Calculated properties

| Compound | Symmetry | Case | Theory | Remark | Result |
|---|---|---|---|---|---|
| the reaction CC(CF3)O* → CF3CO* + C* on Ir(100) | - | - | harmonic transition-state theory on optB88-vdW//rev-vdW-DF2 | the same calculation in rev-vdW-DF2 missed its lab check on barriers | log10 of the forward rate constant in s⁻¹ (200 °C) 3.9; log10 of the forward rate constant in s⁻¹ (300 °C) 5.5; log10 of the forward rate constant in s⁻¹ (400 °C) 6.7; log10 of the backward rate constant in s⁻¹ (300 °C, per site at unit coverages) -1.8 |
| amorphous In-Ga-Zn oxide (In:Ga:Zn = 3:1:1) | - | O atom (bonded to 3 In and 1 Ga; to 2 In and 1 Ga without the defect; 2.93 Å from the defect) at an O vacancy holding one H (charge +1; as H on metal; the missing O was bonded to 2 In, 1 Ga and 1 Zn; nearest metals Ga at 1.7 Å, In at 2.2 Å, In at 2.3 Å, Zn at 2.7 Å and Ga at 3.2 Å) | HSE06 on r2SCAN geometries | such values missed their lab check; a learned potential made the glass; includes a lasting rearrangement of the glass | quadrupole coupling C_Q of ¹⁷O 3.70 MHz |
| GaN (gallium nitride) | - | indium–cadmium defect pair (In_Ga–Cd_Ga), Q = 0, S = 1/2, point group ~Cs | r2SCAN on HSE06 geometries | - | net spin on all the Cd atoms 0.04 electrons; net spin on all the Ga atoms -0.03 electrons; net spin on all the In atoms 0.00 electrons; net spin on all the N atoms 0.99 electrons |
| GaAs (gallium arsenide) | - | sulfur–gallium defect pair (S_As–Ga_As), charge 0, spin 1/2, about C1 symmetry, nucleus: As with 4 Ga at 2.45 to 2.49 Å, 3.94 Å from the atom with the most spin | r2SCAN on HSE06 geometries | sensitive to the k-mesh; the sign means little, as η is near 1 | quadrupole coupling eQVzz/h of ⁷⁵As -18.6 MHz |
| P42/nmc tetragonal ZrO₂, Ca on 6.25% of cation sites, compensating O vacancies on 3.12% of O sites | - | epitaxially strained to the (001) plane of the polar phase at +2% biaxial strain, in its own lowest-energy orientation, single Zr₃₀Ca₂O₆₂ SQS | PBEsol | the same calculation in r2SCAN+rVV10 missed its lab check; the polar phase is strongly distorted; the tetragonal cell is distorted, and is tetragonal only on average | energy relative to the polar Pca21 film 7.7 meV per formula unit |
| OH-terminated α-quartz SiO₂(0001) with 9.7 OH nm⁻² as geminal silanols | - | surface O atom (bonded to Si, and to Si of the adsorbate; accepting an H bond from O; 0.1 Å above the adsorbate-free surface's top heavy atom) beside the adsorbed product of the step O-H* + SiH3(NiPr2) → O-SiH3* + HNiPr2, adsorbed at an areal density of 0.70/nm² | HSE06 ΔSCF on r2SCAN+rVV10 geometries | its lab check passed, but had no case like this; the product may have lower forms | core-level O 1s binding energy (from the vacuum level of the adsorbate-free surface, calibrated to one measured line) 538.10 eV; core-level O 1s binding-energy shift (relative to the substrate's own line) 0.12 eV |
| a-HfO₂ with 6.7 OH per nm², modified by swapping OH for F at 3.3 per nm² | - | recoil ejection of F from the surface, fluorine at a depth of 1.93 Å from the slab's highest atom, attached through 2 F–Hf bonds, recoiling perpendicularly outward, 0 K, 1.19 nm² cell | PBEsol on r2SCAN geometries | not checked against measurements; a learned potential made the glass | frozen-atom removal energy (to take neutral F far away with every atom frozen) 7.83 eV |
| substitutional Zr at a site 1.4 Å below the Mo(100) surface | - | - | r2SCAN+rVV10 on rescaled rev-vdW-DF2 geometries | the same calculation in rev-vdW-DF2 missed its lab check on pure metals | substitution energy (Zr taken from solid Zr, Mo returned to solid Mo) 0.08 eV; segregation energy (from the like site 4.6 Å deep, negative if this site is favored) -0.17 eV |
| InGaZnO₄ (indium gallium zinc oxide) | P2/m | lithium–lithium defect pair (Li_Zn–Li_Zn), ordered-cation model, N↑ − N↓ equivalent to 1 μB at q = -1 and 0 μB at q = -2 | HSE06 | the pair isn't bound at some charges; such values missed their lab check | effective phonon energy (charge -1, along the -1/-2 configuration coordinate) 23 meV; relaxation energy (charge -2, from the geometry of charge -1) 1.61 eV; Huang Rhys factor (charge -2, from the geometry of charge -1) 45; effective phonon energy (charge -2, along the -1/-2 configuration coordinate) 33 meV |
| Rh(EtCp)(cod) adsorbed on Rh(100) | - | cod: 1,5-cyclooctadiene | rev-vdW-DF2 | this method missed its lab check on binding energies; an adsorbed state has a lower form, perhaps behind a barrier | harmonic free energy of adsorption at 10 Pa (200 °C) -0.66 eV; harmonic free energy of adsorption at 10 Pa (300 °C) -0.38 eV; harmonic free energy of adsorption at 10 Pa (400 °C) -0.10 eV |
| AlN (aluminum nitride) | - | zinc–calcium defect pair (Zn_Al–Ca_Al), charge -1, spin 1/2, about Cs symmetry, nucleus: Al with 4 N at 1.86 to 1.89 Å, 1.86 Å from the atom with the most spin, mean of 2 alike | HSE06 | the isotropic part lacks core polarization | isotropic ²⁷Al hyperfine coupling a -28.2 MHz; axial ²⁷Al hyperfine coupling b (A∥ = a + 2b) 0.85 MHz |
| one CO molecule on free-standing monolayer h-BN with a triangular 16-atom hole (ten B and six N) whose 12 rim atoms are replaced by O | - | relaxed defect asymmetric between its two sides, one designated the upper | RPBE-D3(0) on r2SCAN+rVV10 geometries | r2SCAN+rVV10 missed its lab check on the few such cases measured | adsorption energy (in its physisorption well on the upper side, negative if bound) -0.124 eV |
| the gas-phase protolysis Co(EtCp)2 + HCOOH → Co(EtCp)(HCOO) + EtCpH | - | EtCpH: 1-ethylcyclopentadiene | ωB97X-D3(BJ) | - | activation entropy at 298 K and 1 bar (from separated reactants, doublet path) -159.0 J/(mol K); zero-point contribution to the activation enthalpy (from separated reactants, doublet path) -10.1 kJ/mol |
| Si | - | cobalt–zinc defect pair (Coᵢ–Zn_Si), charge -1, spin 1, about C3v symmetry, nucleus: Si with 4 Si at 2.34 to 2.39 Å and 1 Co at 2.48 Å, 2.48 Å from the atom with the most spin, mean of 3 alike | HSE06 | the isotropic part lacks core polarization | principal ²⁹Si hyperfine value (smallest in size) -4.48 MHz; principal ²⁹Si hyperfine value (middle in size) -5.44 MHz; principal ²⁹Si hyperfine value (largest in size) -6.71 MHz |
| non-crystalline In–Ga–Zn oxide with [In]:[Ga]:[Zn] = 1:4:1 | - | In atom (bonded to 5 O; to 6 O without the defect; 2.68 Å from the defect) at interstitial H (charge -1; as H on metal; nearest metals In at 1.7 Å, Ga at 2.6 Å, In at 2.7 Å, Ga at 2.8 Å and Zn at 2.8 Å) | r2SCAN | such values missed their lab check, which had only other elements; a learned potential made the glass; usually not the lowest form at this charge | quadrupole coupling C_Q of ¹¹⁵In -115 MHz; field-gradient asymmetry η 0.72 |
| reaction 2 [AlI3]2(g) + 1/2 [ScI3]2(g) + 6 H2(g) → Al3Sc(s) + AlI3(g) + 12 HI(g) | - | - | CCSD(T) with measured sublimation enthalpies and rev-vdW-DF2's formation energy of the solid | - | reaction enthalpy at 298 K 13.80 eV |